When the reaction Ga-O-H* + SiCl4 → Ga-O-SiCl3* + HCl (next cycle's ligand exchange; following O-H* + GaMe3 → O-GaMe2* + CH4 and then O-GaMe2* + H2O → O-GaMe(OH)* + CH4 and then O-GaMe(OH)* + H2O → O-Ga(OH)2* + CH4; the grafted Ga is bonded to one O and one OH of the surface) on α-cristobalite SiO2(101) with a single-silanol surface concentration of 4.9 × 10¹⁴ cm⁻² (A_cell = 1.63 nm²) is calculated with r2SCAN+rVV10 (remark: not checked against measurements; the starting surface has a lower form), the binding energy of the reactant to the surface (negative if bound) is -0.50 eV, the ΔE_rxn (separated reactants → separated products) is -0.60 eV, the ΔE from infinitely separated reactants to infinitely separated products for the best of the sites tested is -0.68 eV, the pre-desorption reaction energy E_rxn (vs. separated reactants) is -1.00 eV and the ΔE for desorption of the volatile product is 0.40 eV.